Calculations on TiWS [P4/nmm] with r2SCAN yield a ΔEf of -0.94 eV atom⁻¹.